Computed values

MnZrTaO6 (P42nm) | r²SCAN+U | largest spin moment within a sphere: 3.40 μB | best other order less best altermagnet: -10 meV per magnetic atom